Computed values

Task: estimate the PBEsol result for TiMnIr6 (No. 187).
Answer: elastic constant C13 151.2 GPa, elastic constant C33 577.9 GPa, elastic constant C44 154.6 GPa, largest spin moment on one atom 1.037 μB, Poisson's ratio (Hill average) 0.242 and longitudinal speed of sound in a polycrystal 5.353 km/s

Q: What does LDA give for 3R-CaGe2 (R-3m)?
A: The elastic constant C13 is 28.90 GPa, the elastic constant C33 is 126.5 GPa, the elastic constant C44 is 45.15 GPa, the Poisson's ratio (Hill average) is 0.204, the longitudinal speed of sound in a polycrystal is 5.100 km/s and the transverse speed of sound in a polycrystal is 3.110 km/s.

Task: estimate the r2SCAN result for Bi2Sb4O8BrCl (No. 139).
Answer: elastic constant C13 35.55 GPa, elastic constant C33 88.70 GPa, elastic constant C44 22.63 GPa, Poisson's ratio (Hill average) 0.286, longitudinal speed of sound in a polycrystal 4.216 km/s and transverse speed of sound in a polycrystal 2.307 km/s

Task: estimate the r2SCAN result for Eu2Zn2GeSn (P-6m2) (remark: doubtful: it relaxed to a cell whose proportions differ from the given one's by over 8%).
Answer: elastic constant C13 32.26 GPa, elastic constant C33 49.08 GPa, elastic constant C44 38.20 GPa, largest spin moment on one atom 6.896 μB, Poisson's ratio (Hill average) 0.208 and longitudinal speed of sound in a polycrystal 3.692 km/s

Task: estimate the LDA result for K2BrI (No. 123).
Answer: elastic constant C13 4.36 GPa, elastic constant C33 44.03 GPa, elastic constant C44 3.98 GPa, Poisson's ratio (Hill average) 0.299, longitudinal speed of sound in a polycrystal 2.961 km/s and transverse speed of sound in a polycrystal 1.586 km/s

Task: estimate the HSE12s result for BeCo2Si (P4/mmm).
Answer: elastic constant C13 134.9 GPa, elastic constant C33 480.3 GPa, elastic constant C44 168.5 GPa, Poisson's ratio (Hill average) 0.236, longitudinal speed of sound in a polycrystal 8.172 km/s and transverse speed of sound in a polycrystal 4.803 km/s

Q: What does r²SCAN+D3(BJ) give for Al3GaS4F4 (No. 156)?
A: The elastic constant C13 is 16.53 GPa, the elastic constant C33 is 34.16 GPa, the elastic constant C44 is 11.49 GPa and the Poisson's ratio (Hill average) is 0.263.

Q: What does PBEsol give for PtPd2In (No. 123)?
A: The elastic constant C13 is 170.7 GPa, the elastic constant C33 is 233.4 GPa, the elastic constant C44 is 88.70 GPa, the Poisson's ratio (Hill average) is 0.362, the longitudinal speed of sound in a polycrystal is 4.413 km/s and the transverse speed of sound in a polycrystal is 2.053 km/s.